Calculated properties

activated complex of the gas-phase reaction in which SiHCl3 silylates MoF5 to yield Mo(SiCl3)F4 and HF, doublet path by ωB97X-V => breaking molybdenum–fluorine bond distance 2.13 Å, Mayer bond index of the breaking Mo···F bond 0.45, breaking hydrogen–silicon bond distance 1.78 Å, Mayer bond index of the breaking H···Si bond 0.33, r(Mo–Si) for the bond being formed 2.83 Å, Mayer bond order between the bond-forming Mo and Si atoms 0.57
cubic aluminium phosphide (AlP) in F-43m, Zn on Al's site at the P core of the 30° Shockley partial, Burgers vector 1/6⟨112⟩, line along ⟨110⟩, glide plane (111), core structure: glide set, with its core atoms paired along the line, one defect per 15.5 Å of line by dielectric-dependent r2SCAN hybrid on r2SCAN geometries (remark: the same calculation in r2SCAN missed its lab check in Si; includes the potential of a charged line, which depends on the cell) => defect–dislocation binding energy for q = -1, positive for attraction 0.45 eV